First-principles data

The band of the bend of OH bonded to Si (mixed with the Si-O stretch of OH bonded to Si; motion of the slab's own bonds; the lower in wavenumber of 2 such; one mode per cell) at the reacting site before the step O-MoCl4* + H2O → O-MoCl3(OH)* + HCl (earlier: MoCl5 binds at O-H and loses Cl as HCl) on hydroxylated (101) face of α-cristobalite SiO2 with 4.9 OH nm⁻² present as single silanols (simulation cell of 1.6 nm²) was studied in rev-vdW-DF2 (remark: such values missed their lab check in r2SCAN+rVV10), where its wave number (harmonic) equals 874 cm⁻¹.